First-principles data

* Li2La2Si3O10 (space group I4/mmm): PBEsol formation energy -2.83 eV per atom
* tetragonal SrZrO3, -1.6% axial strain in the [001] direction: PBE energy relative to the unstrained cell 3.520 meV/atom, uniaxial stress, positive in tension -4.906 GPa
* KInP2S7 (space group C2), +3% biaxial strain in the (010) plane: r²SCAN mean electron effective mass 1.30 electron masses
* trigonal Ga4Se3S (space group P3m1), under +1.2% shear between [11-20] and [0001]: rev-vdW-DF2 computed band gap 0.73 eV
* hexagonal SiSe2 (space group P6222): r²SCAN formation energy -0.23 eV per atom [lab value: SiSe2 (phase not stated): formation enthalpy = -177.6 kJ/mol, or -0.6136 eV/atom (single crystal, 298.15 K, fluorine combustion calorimetry)]
* rhombohedral Ni3Cu3In2 (space group R-3m): PBE density of states within about 0.2 eV of the Fermi level 0.539 states/eV per atom
* trigonal TaNbCN (space group P3m1): PBEsol density of states within about 0.2 eV of the Fermi level 0.616 states/eV per atom, mean Fermi velocity 3.739 10⁵ m/s, shear modulus (Hill average) 35.68 GPa, Young's modulus (Hill average) 101.7 GPa, elastic constant C11 264.1 GPa, elastic constant C12 172.0 GPa
* cubic CoTi (space group Pm-3m), at the lattice parameters of CoGa: PBE computed band gap 0.00 eV [lab value: unstrained CoTi (Pm-3m): band gap = 0 eV (a metal, no gap)]